First-principles data

a-InGaZnO4 (low density, 5.24 g/cc), In atom (bonded to 6 O; 3.34 Å from the defect) at an O vacancy (charge 0; the missing O was bonded to 2 Ga and 1 Zn; nearest metals Zn at 1.5 Å, Ga at 1.5 Å, Ga at 2.6 Å, In at 3.3 Å and In at 3.8 Å) | LAK on r2SCAN geometries (remark: such values missed their lab check, which had only other elements; a learned potential made the glass; includes a lasting rearrangement of the glass) | quadrupole coupling constant C_Q of ¹¹⁵In -316 MHz